diamond cubic silicon, nearest-neighbor S_Si–Pt_Si pair, charge -1, spin 1/2, about Cs symmetry, nucleus: Si with 4 Si at 2.36 to 2.37 Å, 3.83 Å from the atom with the most spin, mean of 2 alike / r2SCAN on HSE06 geometries (remark: this charge is never the stable one; the isotropic part lacks core polarization) / ²⁹Si Fermi contact term -42.3 MHz / axial spin-dipolar term b of the ²⁹Si A-tensor (A∥ = a_iso + 2b) -3.61 MHz
4H-SiC [P63mc], vanadium (V, which isn't a vacancy) on Si's site next to interstitial F, 4H polytype, charge -1, spin 1/2, on the hexagonal site of Si, about Cs symmetry, nucleus: Si with 4 C at 1.84 to 1.89 Å, 3.11 Å from the atom with the most spin, mean of 2 alike / PBEsol on HSE06 geometries (remark: a mean over unlike nuclei or directions; the isotropic part lacks core polarization) / ²⁹Si Fermi contact term -21.8 MHz / axial spin-dipolar term b of the ²⁹Si A-tensor (A∥ = a_iso + 2b) -0.85 MHz